r2SCAN meta-GGA gives 155Gd Mössbauer spectroscopy of hexagonal Sn2Pt4YGd in P-6m2 a δ(Gd) relative to the SmPd3 source of 0.37 mm/s, a quadrupolar coupling constant at the Gd nucleus of -3.35 mm/s, a V_zz at the Gd nucleus of -7.61 ×10²¹ V/m² and an EFG asymmetry parameter η at the Gd site of 0.00.
r2SCAN meta-GGA gives the 155Gd Mössbauer spectrum of Gd3In5O12 in Ia-3d a δ(Gd) relative to the SmPd3 source of 0.57 mm/s, a quadrupolar coupling constant at the Gd nucleus of -2.85 mm/s, a V_zz at the Gd nucleus of -6.47 ×10²¹ V/m² and an EFG asymmetry parameter η at the Gd site of 0.89.
r2SCAN meta-GGA predicts that the 155Gd Mössbauer spectrum of GdY2SbO7 in Cmcm has a δ(Gd) relative to the SmPd3 source of 0.61 mm/s, a quadrupolar coupling constant at the Gd nucleus of -9.30 mm/s, a V_zz at the Gd nucleus of -21.1 ×10²¹ V/m² and an EFG asymmetry parameter η at the Gd site of 0.97.
r2SCAN meta-GGA predicts that 155Gd Mössbauer spectroscopy of orthorhombic Ag2YGdSe4 in Cmm2 has a δ(Gd) relative to the SmPd3 source of 0.54 mm/s, a quadrupolar coupling constant at the Gd nucleus of -0.28 mm/s, a V_zz at the Gd nucleus of -0.64 ×10²¹ V/m² and an EFG asymmetry parameter η at the Gd site of 0.23.
r2SCAN meta-GGA predicts that 155Gd Mössbauer spectroscopy of tetragonal GdBaB12 in P4/mmm has a δ(Gd) relative to the SmPd3 source of 0.87 mm/s, a quadrupolar coupling constant at the Gd nucleus of 0.24 mm/s, a V_zz at the Gd nucleus of 0.54 ×10²¹ V/m² and an EFG asymmetry parameter η at the Gd site of 0.99.
r2SCAN meta-GGA gives 155Gd Mössbauer spectroscopy of triclinic Gd2CuS2O14Te2 in P-1 a δ(Gd) relative to the SmPd3 source of 0.59 mm/s, a quadrupolar coupling constant at the Gd nucleus of 2.82 mm/s, a V_zz at the Gd nucleus of 6.41 ×10²¹ V/m² and an EFG asymmetry parameter η at the Gd site of 0.82.
r2SCAN meta-GGA predicts that the 155Gd Mössbauer spectrum of GdAl3(BO3)4 in R32 has a δ(Gd) relative to the SmPd3 source of 0.54 mm/s, a quadrupolar coupling constant at the Gd nucleus of -4.30 mm/s, a V_zz at the Gd nucleus of -9.78 ×10²¹ V/m² and an EFG asymmetry parameter η at the Gd site of 0.00.
r²SCAN+rVV10 predicts that 155Gd Mössbauer spectroscopy of monoclinic NH4Gd(C2O4)2·H2O in P2/c has a δ(Gd) relative to the SmPd3 source of 0.58 mm/s, a quadrupolar coupling constant at the Gd nucleus of -1.72 mm/s, a V_zz at the Gd nucleus of -3.92 ×10²¹ V/m² and an EFG asymmetry parameter η at the Gd site of 0.59.